DFT results

Crystal & System & Theory & Remark & Core-level C 1s binding-energy shift (relative to C bonded to 3 H and Si in gaseous SiMe3(NMe2)) [eV] & Initial-state part of the C 1s shift (relative to C bonded to 3 H and Si in gaseous SiMe3(NMe2)) [eV] & Final-state (screening) part of the C 1s shift (relative to C bonded to 3 H and Si in gaseous SiMe3(NMe2)) [eV] \\
\hline
adsorbate-free wurtzite-type ZnO(10-10) & C atom (in C3H9Si; bonded to 3 H and Si; one of 3 alike) of the adsorbed product of the step SiMe3(NMe2) → SiMe3* + NMe2*, surface coverage 0.75 nm⁻² & r2SCAN ΔSCF on r2SCAN+rVV10 geometries & not checked against measurements; the product may have lower forms & -0.23 & 1.03 & -1.26 \\